RPBE//rev-vdW-DF2 gives adsorbed CH₂CHCH₂ on Co/Si-terminated CoSi(100) (remark: the same calculation in rev-vdW-DF2 missed its lab check) a formation energy w.r.t. CH₄(g) + H₂(g) of 2.90 eV. LDA + Kubo-Greenwood on PBEsol geometries predicts that non-crystalline Cu₂₀Si₈₀ (melt-quenched, atoms at rest) (remark: the same calculation in r2SCAN missed its lab check on glasses; the cells have too few levels near the Fermi level for a sure extrapolation; the true value may be far higher, owing to localization; such Si-rich glasses come out far too low; not fully relaxed; a learned potential made the glass) has a residual (temperature-independent) part of the resistivity of 483 micro-ohm cm. HSE06 on r2SCAN geometries gives a Zn atom (bonded to 4 O; 3.03 Å from the defect) at an O vacancy holding one H (charge +1; as H on metal; the missing O was bonded to 1 In and 3 Zn; nearest metals Zn at 1.9 Å, Zn at 2.0 Å, Zn at 2.2 Å, In at 2.4 Å and Zn at 3.0 Å) in amorphous In-Zn oxide (In:Zn = 1:1) (remark: such values missed their lab check; a learned potential made the glass) a ⁶⁷Zn quadrupole coupling C_Q (eQV_zz/h) of 20.1 MHz. PBE0-D3(BJ) predicts that the gas-phase reaction Al(Me-amd)(CH3)2 → Al(CH3NC(CH2)NCH3)(CH3) + CH4 (Me-amd: N,N'-dimethylacetamidinate) (remark: not checked against measurements) has a reaction enthalpy ΔrH at T = 298 K of 139.2 kJ/mol and an entropy of reaction at 298 K and 1 bar of 119 J/(mol K). HISS + one-dimensional multiphonon theory with HSE06 coupling gives the Sb_Si-Clᵢ associate in Si (net spin 0 μB at charge +2 and 1 μB at charge +1) (remark: one charge is never the lowest (negative U); the pair isn't bound at some charges; such values missed their lab check badly, and real capture can be far faster) a direct NMP hole capture cross section, 300 K, charge state +1 of 1.1e-19 cm². r2SCAN ΔSCF on r2SCAN+rVV10 geometries gives an N atom (in a molecule with no bond to the surface; bonded to H and 2 C) of intact adsorbed pyrrole on a-SiO₂ (4.1 OH/nm²) (coverage 0.69 per nm²) (remark: its lab check passed, but had no case like this; one small patch, and a learned potential made the glass; the surface is metastable, as it has a lower form) a N 1s core-electron binding energy (CEBE) from the adsorbate-free substrate's vacuum level on a scale anchored to one measured line of 406.08 eV. r2SCAN+rVV10 predicts that a wurtzite Al₀.₆₇Sc₀.₃₃N(0001) thin-film capacitor with its top and bottom Al(111) electrodes shorted together (8 cation planes thick, ordered alloy with zigzag chains of the rarer cation, fcc Al strained to fit the film, abrupt single-domain model, with 1 N added for each outermost cation at its top interface, polarized toward the top interface) (remark: not checked against measurements; an electrode reconstructed) has a mid-film strain along the film normal, referenced to bulk with identical in-plane lattice constants of -0.5 %. transition-state theory on ωB97M-V//PBE0-D3(BJ) gives the gas-phase reaction ZnH(OEt) → ZnH2 + MeCHO (remark: not checked against measurements) a log10 of the HPL rate constant k∞ in s⁻¹ at 200 °C of -2.6, a log10 of the HPL rate constant k∞ in s⁻¹ at 300 °C of 0.2 and a log10 of the HPL rate constant k∞ in s⁻¹ at 400 °C of 2.2. rev-vdW-DF2 predicts that Nb on W's site in free-standing monolayer WS2 (2H) under 4% biaxial tension (remark: a lower bound, as the guest's own compounds aren't counted; not checked against measurements) has a neutral defect formation energy (W-rich, Nb from bcc Nb) of -1.10 eV and a neutral defect formation energy (S-rich, Nb from bcc Nb) of -3.44 eV. LAK on r2SCAN geometries predicts that an O atom (bonded to 2 In and 2 Zn; 3.39 Å from the defect) at interstitial H (charge +1; as a hydroxyl; nearest metals In at 2.5 Å, Zn at 2.5 Å, Zn at 2.7 Å, Zn at 2.7 Å and In at 2.7 Å) in a-InGaZnO₄ (cooling rate 270 K/ps) (remark: such values missed their lab check; a learned potential made the glass) has an oxygen-17 quadrupolar coupling C_Q of -2.18 MHz. unimolecular rate theory on r2SCAN-D4//PBE0-D3(BJ) predicts that gaseous CH3CH(CH3)NCHCHNH (10 Pa in 100 Pa of N2) (remark: the same calculation in ωB97M-V missed its lab check on main-group rates; faster routes may be missing) has a log10 of the upper limit to the total single-step unimolecular decomposition rate in s⁻¹ at 100 °C of -16.2, a log10 of the upper limit to the total single-step unimolecular decomposition rate in s⁻¹ at 200 °C of -8.7, a log10 of the upper limit to the total single-step unimolecular decomposition rate in s⁻¹ at 300 °C of -3.8, a log10 of the upper limit to the total single-step unimolecular decomposition rate in s⁻¹ at 400 °C of -0.4 and a temperature for an upper-limit total one-step unimolecular decomposition rate of 0.01 s⁻¹ of 350 °C. rev-vdW-DF2//r2SCAN+rVV10 predicts that the reaction [C6H6N]* + Hf(NO3)4 → NO3* + [C6H6N]Hf(NO3)3 at a full inhibitor layer of aniline (bound by aniline → C6H6N* + ½ H2; 5.4 per nm²), less one molecule per cell, on clean Cu(111) surface (1.48 nm² cell) (remark: not checked against measurements; a higher saddle may lie on the way; a surface atom is drawn up, over an unknown barrier; an unconfirmed saddle) has a TS energy relative to separated reactants of 2.35 eV and an activation barrier from the adsorbed state of 2.80 eV.